[DFT-r2SCAN] CsCuHfS3 (P21/m): mass that the first step gives off as S = 4.5 %